According to r²SCAN-D4/SMD//B3LYP-D4 with 12 explicit outer waters, the complexation reaction [GeF4(H2O)2] + F⁻ ⇌ [GeF5(H2O)]⁻ + H2O in aqueous solution (remark: the same calculation in ωB97M-V/SMD missed its lab check; the method's mean absolute error on like measurements is 1.9 log units) has a log10 of the association constant at 25 °C of 0.3.